DFT results

Ti2NbHfO8 [Cmm2, no. 35], +1% uniaxial strain along [100]
functional: GGA-PBEsol
mean atomic volume: 11 Å^3/atom

NbWP2Br2 [P-6m2, no. 187], +0.8% biaxial strain in the (0001) plane
functional: r2SCAN+rVV10
density of electronic states g(E) within roughly 0.2 eV on either side of the Fermi level: 0.694 states/eV per atom

Cu8NiSb3 [I-4m2, no. 119], -1% uniaxial strain along [001]
functional: PET-MAD-S 1.6 (machine-learned potential)
mean atomic volume: 14 Å^3/atom

VWSi4 [P4/mmm, no. 123]
functional: GGA-PBE
mean atomic volume: 13 Å^3/atom

SbIn3O6 [R3, no. 146]
functional: GGA-PBEsol
conduction-band effective mass: 1.08 mₑ

HgAu [P63/mmc, no. 194]
functional: r²SCAN
density of electronic states g(E) within roughly 0.2 eV on either side of the Fermi level: 0.226 states/eV per atom
⟨v_F⟩: 12.14 10⁵ m/s

HfNbGe2Si2 [C2], +1% uniaxial strain along [010]
functional: GGA-PBE
density of electronic states g(E) within roughly 0.2 eV on either side of the Fermi level: 0.293 states/eV per atom
total energy per atom referenced to zero strain: 1.185 meV/atom
applied uniaxial stress (σ > 0 for tension): 2.357 GPa

Mo2S3Se, two-dimensional (2D) nanosheet
functional: GGA-PBEsol
hole conductivity effective mass (directional harmonic mean): 0.598 mₑ

lithium zinc phosphate (LiZnPO4) [I-4, no. 82]
functional: GLLB-SC
calculated VBM–CBM gap: 7.4 eV

MoCr7N8 [Cm, no. 8]
functional: GGA-PBE
remark: doubtful
lattice parameter a: 9.499 Å
b: 5.488 Å
cell length c: 5.181 Å
mass density: 7.032 g/cm3
mean nearest-neighbor separation: 1.987 Å
lattice angle β of the conventional cell: 90.06 deg

PtFeCo3Ni3 [P4mm]
functional: MACE-MPA-0 (machine-learned potential)
formation energy from the elements: 0.0 eV atom⁻¹

HfZrO4 [P-4m2, no. 115]
functional: GGA-PBE
mean atomic volume: 11 Å^3/atom

Hf5TaC4 [P-3m1]
functional: GGA-PBEsol
formation energy from the elements: -0.7 eV atom⁻¹

FeCrCN [P3m1, no. 156], -2.4% biaxial strain in the (0001) plane
functional: GGA-PBE
net spin moment: 0.5 μB/atom

ZnPbS2 [P-6m2, no. 187]
functional: rVV10
remark: doubtful
conduction-band effective mass: 0.19 mₑ

yttrium disilicide (YSi2) [P6/mmm, no. 191], on the lattice of YGa2
functional: vdW-DF2
density of electronic states g(E) within roughly 0.2 eV on either side of the Fermi level: 0.635 states/eV per atom
⟨v_F⟩: 6.348 10⁵ m/s

Sn3Ge3Si6N16 [P1, no. 1]
functional: HSE06@PBE
calculated VBM–CBM gap: 4.0 eV

cupric oxide (CuO) [P42/mnm, no. 136]
functional: GGA-PBEsol
remark: doubtful: the cell is unstable against strain in DFT
elastic modulus C11: 172.7 GPa
elastic modulus C12: 140.3 GPa
elastic modulus C13: 133.4 GPa
elastic modulus C33: 174.7 GPa
elastic modulus C44: -169.1 GPa

Ni4Sb3S5 [R3, no. 146]
functional: LDA
remark: doubtful: it includes the strain energy of another functional's geometry
formation energy from the elements: -0.4 eV atom⁻¹

awaruite (FeNi3), +0.8% biaxial strain in the (110) plane
functional: GGA-PBEsol
mass density: 8.991 g/cm3
mean nearest-neighbor separation: 2.452 Å
shortest Fe nearest-neighbour distance: 2.452 Å
maximum first-shell Fe–neighbour separation r_max: 2.485 Å
lattice strain perpendicular to the (110) planes: -0.535 %

dyscrasite (Ag3Sb) [Pmm2, no. 25], +1% uniaxial strain along [001]
functional: optB88-vdW
density of electronic states g(E) within roughly 0.2 eV on either side of the Fermi level: 0.312 states/eV per atom
⟨v_F⟩: 8.877 10⁵ m/s
total energy per atom referenced to zero strain: 0.359 meV/atom
applied uniaxial stress (σ > 0 for tension): 0.322 GPa

Nb3As [Pm-3n, no. 223], +1.12% shear strain between [001] and [110]
functional: PET-OMat-S (machine-learned potential)
total energy per atom referenced to zero strain: 0.344 meV/atom
stress in shear: 0.564 GPa

titanium orthosilicate (TiSiO4) [F-43m, no. 216], +1.5% biaxial strain in the (001) plane
functional: GGA-PBEsol
total energy per atom referenced to zero strain: 2.385 meV/atom
average in-plane stress (tensile positive): 1.264 GPa

WCr6Ca4O16 [C2, no. 5]
functional: PBE+U
lattice parameter a: 13.09 Å
b: 10.44 Å
cell length c: 9.283 Å
lattice angle β of the conventional cell: 134.1 deg

ZrO2 [P42/nmc], +2% biaxial strain in the (110) plane, other dimensions held
functional: GGA-PBEsol
lowest zone-center optical phonon frequency (negative if imaginary): 62.75 cm^-1
average electronic part of the relative permittivity: 5.548
direction-averaged n(0): 2.356
experimental value: ZrO2 (tetragonal, P42/nmc): refractive index = 2.05 (film, visible region, approximate); unstrained ZrO2 (tetragonal, P42/nmc): electronic permittivity = 4.9 (average over directions)

Ru2BiRbO6 [P4/mmm, no. 123], on the lattice of KBiRu2O6
functional: GGA-PBE
density of electronic states g(E) within roughly 0.2 eV on either side of the Fermi level: 0.507 states/eV per atom

Al3YN4 [P3m1, no. 156], on the lattice of InAl3N4
functional: GGA-PBE
mean nearest-neighbor separation: 1.919 Å
average Y-site bond length (4 nearest neighbors): 2.160 Å

InScN2 [P3m1]
functional: PET-OMAD-S (machine-learned potential)
mean atomic volume: 15 Å^3/atom

In2PAs [P-4m2, no. 115]
functional: LAK
relative energy E_rel (reference: P3m1 structure): -9.87 meV/atom

PdPtSn8 [C222]
functional: LAK
density of electronic states g(E) within roughly 0.2 eV on either side of the Fermi level: 0.311 states/eV per atom

Cd2SeTe [P3m1, no. 156]
functional: HSE06@PBE
calculated minimum direct band gap: 1.002 eV

Bi4AuSn4Cu [C2, no. 5], +0.8% biaxial strain in the (001) plane
functional: SevenNet-0 (machine-learned potential)
total energy per atom referenced to zero strain: 0.544 meV/atom
average in-plane stress (tensile positive): 0.387 GPa